{"formula": "Sc6Zr2WC8", "sg": "P-31m", "xc": "r2SCAN", "formation energy [eV/atom]": -0.64}
{"formula": "Ta2ReCo", "sg": "Fm-3m", "xc": "r2SCAN", "formation energy [eV/atom]": -0.32}
{"formula": "Ta2C", "sg": "P63/mmc", "xc": "r2SCAN", "formation energy [eV/atom]": -0.27, "measured": "Ta2C (P-3m1): formation enthalpy = -51 kcal/mol (298 K)"}
{"formula": "Cs2NdCl5", "sg": "Pnma", "xc": "r²SCAN+rVV10", "formation energy [eV/atom]": -2.57}